First-principles data

According to PET-OMat-S (machine-learned potential), Ta2NbB2 (#127) has a shear modulus (VRH average) of 157.9 GPa, a modulus of elasticity (Hill average) of 391.8 GPa, an elastic constant C11 of 486.7 GPa, an elastic constant C12 of 121.2 GPa, an elastic constant C13 of 155.5 GPa and an elastic constant C33 of 430.2 GPa.
At the DFT-PBEsol level, a film with its surfaces parallel to the (11-20) planes of B2NP (about 7 Å thick (on the ordered crystal's own axes), with Sb for the outermost P) shows an average distance from each atom to its closest neighbor of 1.650 Å, a thickness d from the bottommost to the topmost atom of 7.536 Å and a distance from a substituted site to the nearest host atom in the film of 2.181 Å.